Calculated properties

1. the gas-phase protolysis In(CH3O)(CH3)2 + CH3OH → In(CH3O)2(CH3) + CH4: ωB97X-D3(BJ) In-O distance (new bond in the first product) 1.98 Å, In-O Mayer bond order (new bond in the first product) 0.91, Hirshfeld charge on the In in the first product 0.74 e, H-C distance (new bond in the second product) 1.10 Å, H-C Mayer bond order (new bond in the second product) 1.00
2. TS1 for In–O bond cleavage in InCl$_{2}$(H$_{2}$O)-OIn(OH)$_{2}$(H$_{2}$O) (In$_{2}$O$_{3}$ cluster model) by aqueous HF$_{2}$⁻, 3 further explicit waters, etchant at 1 mol/L, a path on which the metal first binds the new group; at this point: In-F forms: B3LYP-D4/C-PCM In-O distance (bond to the leaving group) 2.171 Å, magnitude of the imaginary frequency 95 cm-1, In-F distance (forming bond) 2.974 Å, angle between the forming bond and the bond to the leaving group 85 degrees